Computed values

1. Al<sub>2</sub>Pt<sub>2</sub>Mg (02-21) surface [P-3m1, No. 164]: DFT-r2SCAN surface energy per unit area 1.3 J/m2
2. ZrYCN (110) surface [P4/mmm, No. 123]: DFT-r2SCAN surface energy per unit area 1.3 J/m2
3. Fe3Ga2 [C2/m], (20-1) surface: DFT-r2SCAN surface energy per unit area 1.6 J/m2
4. Nb<sub>2</sub>N<sub>3</sub> (101) surface [P-4m2, No. 115]: DFT-r2SCAN surface energy per unit area 1.6 J/m2
5. ThS2 [P63/mmc], (10-12) surface: r²SCAN+rVV10 (remark: perhaps lowered by a distortion) surface energy per unit area 0.2 J/m2
6. AlAc<sub>3</sub>N (211) surface [Pm-3m, No. 221]: DFT-r2SCAN surface energy per unit area 0.8 J/m2
7. TaZnBa<sub>2</sub>O<sub>6</sub> (311) surface [Fm-3m, No. 225]: DFT-r2SCAN surface energy per unit area 0.8 J/m2
8. NbCuK<sub>2</sub>Se<sub>4</sub> (011) surface [Fddd, No. 70]: r²SCAN+rVV10 surface energy per unit area 0.2 J/m2
9. Al<sub>19</sub>Zn<sub>20</sub>As<sub>18</sub>P<sub>3</sub>S<sub>20</sub> (010) surface [Cm, No. 8]: DFT-r2SCAN surface energy per unit area 0.6 J/m2
10. SnHfBa<sub>2</sub>O<sub>6</sub> (100) surface [P4/mmm, No. 123]: DFT-r2SCAN surface energy per unit area 1.2 J/m2
11. RbScTe2 [P63/mmc], (11-20) surface: r²SCAN+rVV10 surface energy per unit area 0.5 J/m2
12. Cd<sub>2</sub>Na<sub>3</sub>SbO<sub>6</sub> (10-1) surface [C2/m, No. 12]: DFT-r2SCAN surface energy per unit area 0.8 J/m2
13. VSr<sub>2</sub>O<sub>4</sub>I (100) surface [Pbcm, No. 57]: DFT-r2SCAN surface energy per unit area 0.4 J/m2
14. Al<sub>2</sub>GaIr<sub>4</sub>RbGe (001) surface [I4mm, No. 107]: r²SCAN+rVV10 surface energy per unit area 0.6 J/m2
15. Zn<sub>3</sub>CuMg<sub>2</sub> (10-12) surface [P6<sub>3</sub>/mmc, No. 194]: DFT-r2SCAN surface energy per unit area 1.2 J/m2
16. Sn<sub>2</sub>Ru<sub>8</sub>Fe<sub>2</sub>Ti<sub>5</sub>Si<sub>3</sub> (11-1) surface [C2/m, No. 12], spin-paired calculation: r²SCAN+rVV10 surface energy per unit area 3.0 J/m2
17. ZnCdCuTe<sub>3</sub> (0001) surface [P-3m1, No. 164]: DFT-PBEsol surface energy per unit area 0.1 J/m2
18. Fe<sub>6</sub>O<sub>7</sub> (001) surface [P1, No. 1]: r²SCAN+U+rVV10 surface energy per unit area 0.4 J/m2
19. Sr<sub>4</sub>LiSiS<sub>4</sub> (010) surface [Pban, No. 50]: DFT-r2SCAN surface energy per unit area 0.4 J/m2
20. hexagonal molybdenum phosphide (30-31) surface: DFT-r2SCAN surface energy per unit area 2.3 J/m2
21. CuLiNa<sub>14</sub>Si<sub>16</sub>O<sub>16</sub>N<sub>16</sub> (010) surface [P1, No. 1]: DFT-r2SCAN surface energy per unit area 0.5 J/m2
22. AlInP<sub>2</sub> (120) surface [Pna2<sub>1</sub>, No. 33]: r²SCAN+rVV10 surface energy per unit area 0.9 J/m2
23. HgZn2O3 [Fdd2], (132) surface: DFT-r2SCAN surface energy per unit area 0.8 J/m2
24. Al<sub>3</sub>Th (0001) surface [P6<sub>3</sub>/mmc, No. 194]: DFT-r2SCAN surface energy per unit area 1.3 J/m2